Computed values

Calculations on ZrNbRuC (space group P-6m2) with HSE12s yield a DOS within ~0.2 eV of EF of 0.513 states/eV per atom.